[DFT-PBE] Ge3Si2C3 [P3m1]: mean atomic volume = 13.9 Å³/atom